DFT results

r2SCAN+rVV10 with independent particles and HSE06's gap, where absorption reaches 1 per μm gives tetragonal CuMgAsSe4 [I-4] (remark: by direct transitions alone, 0.06 eV above the indirect gap) an absorption onset (α = 1 μm⁻¹) of 1.45 eV.

r2SCAN with independent particles and HSE06's gap, where absorption reaches 1 per μm predicts that Ca(N3)2 [Ccce] (gap: HSE06, wavelength: 546, thickness: 500) (remark: by direct transitions alone, 0.79 eV above the indirect gap) has an absorption onset (α = 1 μm⁻¹) of 5.05 eV.

r2SCAN+D4 with independent particles and r2SCAN+D4's gap, where absorption reaches 1 per μm predicts that 1T-Lu2CCl2 (remark: by direct transitions alone, 0.16 eV above the indirect gap) has an absorption onset (α = 1 μm⁻¹) of 1.32 eV.

an independent-particle absorption spectrum (r2SCAN, shifted to HSE06's gap) predicts that orthorhombic KCuTiS3 [Pnma] (remark: by direct transitions alone, 0.16 eV above the indirect gap) has an absorption onset (α = 1 μm⁻¹) of 1.14 eV.

r2SCAN with independent particles and HSE06's gap, where absorption reaches 1 per μm predicts that monoclinic ordered Rb0.5Na0.5Br3 [P2/m] (remark: by direct transitions alone, 0.15 eV above the indirect gap) has an absorption onset (α = 1 μm⁻¹) of 3.23 eV.

r2SCAN with independent particles and HSE06's gap, where absorption reaches 1 per μm gives Ba4BeO3Te2 [P63/mmc] (remark: by direct transitions alone, 0.16 eV above the indirect gap) an absorption onset (α = 1 μm⁻¹) of 3.34 eV.

r2SCAN+rVV10 with independent particles and r2SCAN+rVV10's gap, where absorption reaches 1 per μm predicts that orthorhombic Ge2SCl2 [Cmcm] has an absorption onset (α = 1 μm⁻¹) of 0.72 eV.

r2SCAN+rVV10 with independent particles and HSE06's gap, where absorption reaches 1 per μm gives monoclinic NaSbSe2 [C2/c] (remark: by direct transitions alone, 0.32 eV above the indirect gap) an absorption onset (α = 1 μm⁻¹) of 1.15 eV.

r2SCAN with independent particles and r2SCAN's gap, where absorption reaches 1 per μm predicts that hexagonal Rb3Sb [P63/mmc] (remark: by direct transitions alone, 0.27 eV above the indirect gap) has an absorption onset (α = 1 μm⁻¹) of 0.72 eV.

r2SCAN+rVV10 with independent particles and r2SCAN+rVV10's gap, where absorption reaches 1 per μm gives orthorhombic BiSeBr [Pmn21] (remark: by direct transitions alone, 0.25 eV above the indirect gap) an absorption onset (α = 1 μm⁻¹) of 1.79 eV.

r2SCAN+rVV10 with independent particles and G0W0's gap, where absorption reaches 1 per μm gives triclinic CsLiBe2Cl6 [P1] (gap: G0W0, wavelength: 157, thickness: 500) an absorption onset (α = 1 μm⁻¹) of 9.66 eV.

r2SCAN+rVV10 with independent particles and HSE06's gap, where absorption reaches 1 per μm gives rhombohedral Sr3B2Se6 [R-3c] (remark: by direct transitions alone, 0.27 eV above the indirect gap) an absorption onset (α = 1 μm⁻¹) of 3.26 eV.

r2SCAN+rVV10 with independent particles and r2SCAN+rVV10's gap, where absorption reaches 1 per μm gives InS [R3m] an absorption onset (α = 1 μm⁻¹) of 1.36 eV.

r2SCAN+rVV10 with independent particles and HSE06's gap, where absorption reaches 1 per μm predicts that tetragonal Ba4AcSbTe4 [I4/mmm] has an absorption onset (α = 1 μm⁻¹) of 0.85 eV.

an independent-particle absorption spectrum (r2SCAN+rVV10, shifted to HSE06's gap) gives tetragonal AgGeF5 [I-4] (remark: by direct transitions alone, 0.54 eV above the indirect gap) an absorption onset (α = 1 μm⁻¹) of 4.75 eV.

r2SCAN with independent particles and r2SCAN's gap, where absorption reaches 1 per μm gives orthorhombic Ca5Ti2As6 [Pbam] (gap: own, wavelength: 589, thickness: 500) an absorption onset (α = 1 μm⁻¹) of 1.25 eV.

an independent-particle absorption spectrum (r2SCAN, shifted to HSE06's gap) predicts that rhombohedral ordered K0.5Na2.5As [R-3m] has an absorption onset (α = 1 μm⁻¹) of 1.07 eV, an ion-clamped dielectric constant within the independent-particle approximation (IPA) of 7.28, a difference in optical absorption threshold between polarizations of 0.01 eV and a calculated absorption onset offset E_onset − Eg of 0.04 eV.

r2SCAN with independent particles and r2SCAN+rVV10's gap, where absorption reaches 1 per μm predicts that orthorhombic SrSnSeS [Pmm2] (gap: own, wavelength: 589, thickness: 500) has an absorption onset (α = 1 μm⁻¹) of 0.51 eV.

r2SCAN+rVV10 with independent particles and HSE06's gap, where absorption reaches 1 per μm predicts that monoclinic Cs2Ag3I7 [Pm] (remark: 0.30 eV above the gap) has an absorption onset (α = 1 μm⁻¹) of 1.75 eV.

r2SCAN with independent particles and r2SCAN's gap, where absorption reaches 1 per μm gives trigonal GeSiHI [P3m1] an absorption onset (α = 1 μm⁻¹) of 1.17 eV.

r2SCAN+rVV10 with independent particles and HSE06's gap, where absorption reaches 1 per μm predicts that monoclinic SrAsBr [P21/m] (gap: HSE06, wavelength: 589, thickness: 500) (remark: 1.51 eV above the gap) has an absorption onset (α = 1 μm⁻¹) of 2.16 eV.

r2SCAN+rVV10 with independent particles and HSE06's gap, where absorption reaches 1 per μm predicts that monoclinic RbAuBrCl2 [C2/m] (remark: by direct transitions alone, 0.09 eV above the indirect gap) has an absorption onset (α = 1 μm⁻¹) of 1.22 eV.

r2SCAN with independent particles and vdW-DF-cx's gap, where absorption reaches 1 per μm predicts that RaHgTeS [Cmc21] has an absorption onset (α = 1 μm⁻¹) of 0.74 eV.

r2SCAN+rVV10 with independent particles and G0W0's gap, where absorption reaches 1 per μm gives NaReP2 [P63/mmc] (remark: by direct transitions alone, 0.10 eV above the indirect gap) an absorption onset (α = 1 μm⁻¹) of 1.48 eV.

an independent-particle absorption spectrum (r2SCAN+rVV10, shifted to HSE06's gap) predicts that Cs3BN2 [C2/c] (remark: by direct transitions alone, 0.54 eV above the indirect gap) has an absorption onset (α = 1 μm⁻¹) of 3.22 eV.

an independent-particle absorption spectrum (r2SCAN, shifted to HSE06's gap) gives cubic Ba2ZnBr6 [Fm-3m] an absorption onset (α = 1 μm⁻¹) of 4.84 eV, an ion-clamped dielectric constant within the independent-particle approximation (IPA) of 3.83, an Abbe coefficient of 29.3, a difference in optical absorption threshold between polarizations of 0.00 eV and a calculated absorption onset offset E_onset − Eg of 0.55 eV.

r2SCAN with independent particles and HSE06's gap, where absorption reaches 1 per μm gives tetragonal AgAlO2 [I-42d] (gap: HSE06, wavelength: 532, thickness: 500) (remark: by direct transitions alone, 0.45 eV above the indirect gap) an absorption onset (α = 1 μm⁻¹) of 2.77 eV.

r2SCAN with independent particles and HSE06's gap, where absorption reaches 1 per μm gives Mg2WMo2O8 [Cmc21] an absorption onset (α = 1 μm⁻¹) of 2.79 eV.

r2SCAN+rVV10 with independent particles and G0W0's gap, where absorption reaches 1 per μm gives trigonal CaLa2GeI4 [P-3m1] (gap: G0W0, wavelength: 1064, thickness: 500) (remark: by direct transitions alone, 0.06 eV above the indirect gap) an absorption onset (α = 1 μm⁻¹) of 0.88 eV.

r2SCAN+rVV10 with independent particles and HSE06's gap, where absorption reaches 1 per μm predicts that tetragonal CsSn2Br5 [I4/mcm] (remark: by direct transitions alone, 0.21 eV above the indirect gap) has an absorption onset (α = 1 μm⁻¹) of 3.30 eV.

r2SCAN with independent particles and HSE06's gap, where absorption reaches 1 per μm predicts that orthorhombic CsCdScSe3 [Cmcm] (remark: by direct transitions alone, 0.07 eV above the indirect gap) has an absorption onset (α = 1 μm⁻¹) of 2.73 eV.

r2SCAN with independent particles and HSE06's gap, where absorption reaches 1 per μm gives distorted perovskite CaHfS3 an absorption onset (α = 1 μm⁻¹) of 2.49 eV.